First-principles data

Formula & Case & Theory & Remark & Result \\
\hline
tetragonal (P42/nmc) Hf0.5Zr0.5O2 with Sc on 6.25% of the cation sites and compensating vacancies on 1.56% of the O sites & clamped to the polar phase's (111) plane at +1% biaxial strain, in its own lowest orientation, one quasi-random Hf15Zr15Sc2O63 cell & r²SCAN+rVV10 & the tetragonal cell is distorted, and is tetragonal only on average & mean Z* of Sc 3.95 e; mean Z* of Hf 5.23 e; mean Z* of Zr 5.34 e; mean Z* of O -2.64 e \\
scandium-doped ZrO$_2$ in the polar Pca2_1 phase, Sc on 6.25% of cation sites with compensating V_O on 1.56% of O sites & (001) thin film under +3% biaxial strain, one quasirandom Zr$_{30}$Sc$_2$O$_{63}$ supercell & r²SCAN+rVV10 & - & mean Z* of Sc 3.94 e; mean Z* of Zr 5.34 e; mean Z* of O -2.67 e \\